First-principles data

compound  space group  theory  result
Bi2Se3  C2/m  r²SCAN+rVV10  avg. Bader vol. (Bi) 25.1 Å3; avg. Bader vol. (Se) 31.2 Å3
ZnSbF5  P2_1/c  r2SCAN  avg. Bader vol. (Zn) 8.9 Å3; avg. Bader vol. (Sb) 17.9 Å3; avg. Bader vol. (F) 14.2 Å3
Ta7Mo  Pmmm  r2SCAN  avg. Bader vol. (Ta) 17.6 Å3; avg. Bader vol. (Mo) 18.5 Å3
P2S3  P21/c  r²SCAN+rVV10  avg. Bader vol. (P) 17.9 Å3; avg. Bader vol. (S) 25.8 Å3
Pu2Cl8F  P-1  r²SCAN+rVV10  avg. Bader vol. (Pu) 17.6 Å3; avg. Bader vol. (Cl) 28.3 Å3; avg. Bader vol. (F) 13.6 Å3
Dy2Ni12P7  P-6  r2SCAN  avg. Bader vol. (Dy) 14.3 Å3; avg. Bader vol. (Ni) 10.5 Å3; avg. Bader vol. (P) 14.3 Å3
Au5InTe  P4/mmm  r2SCAN  avg. Bader vol. (Au) 20.6 Å3; avg. Bader vol. (In) 15.0 Å3; avg. Bader vol. (Te) 26.6 Å3
Mg2ZnMoO6  R3  r2SCAN  avg. Bader vol. (Mg) 4.7 Å3; avg. Bader vol. (Zn) 10.6 Å3; avg. Bader vol. (Mo) 8.7 Å3; avg. Bader vol. (O) 13.4 Å3
FeNiPt  Amm2  r2SCAN  avg. Bader vol. (Fe) 10.0 Å3; avg. Bader vol. (Ni) 10.9 Å3; avg. Bader vol. (Pt) 17.5 Å3
Hg3Tl6Se2S  C2/m  r²SCAN+rVV10  avg. Bader vol. (Hg) 31.7 Å3; avg. Bader vol. (Tl) 28.2 Å3; avg. Bader vol. (Se) 32.3 Å3; avg. Bader vol. (S) 28.2 Å3
Ni2AuTe3  P-3m1  r2SCAN  avg. Bader vol. (Ni) 12.6 Å3; avg. Bader vol. (Au) 24.1 Å3; avg. Bader vol. (Te) 26.5 Å3
Cs8Au2S3  Cmmm  r²SCAN+rVV10  avg. Bader vol. (Cs) 39.2 Å3; avg. Bader vol. (Au) 48.5 Å3; avg. Bader vol. (S) 39.9 Å3